Computed values

AlBr2I* on Al/Sc-terminated Al3Sc(111) / r²SCAN+rVV10//rev-vdW-DF2 (remark: the same calculation in rev-vdW-DF2 missed its lab check on binding energies; some starts fell apart, so it may be short-lived) / adsorption Gibbs free energy ΔG_ads(T, p) at T = 200 °C and p = 10 Pa, harmonic approximation -0.99 eV / adsorption Gibbs free energy ΔG_ads(T, p) at T = 300 °C and p = 10 Pa, harmonic approximation -0.73 eV / adsorption Gibbs free energy ΔG_ads(T, p) at T = 400 °C and p = 10 Pa, harmonic approximation -0.47 eV
amorphous InZnO_x (In/Zn = 1/5), In atom (with a share of the trapped electrons; neighbours O at 2.10, 2.14, 2.17 and 2.18 Å; nearest metal Zn at 2.79 Å; 4.47 Å from the defect) at interstitial H (charge -1; as a hydroxyl; nearest metals Zn at 2.3 Å, Zn at 2.3 Å, In at 2.5 Å, Zn at 2.6 Å and Zn at 2.6 Å) / r²SCAN (remark: a learned potential made the glass; it may ionize in a larger cell; metals trap two of the electrons, and in HSE06 such forms are almost never as stable as charge +1; includes a lasting rearrangement of the glass) / ns(defect) − ns(no defect) within the same atom's sphere 0.10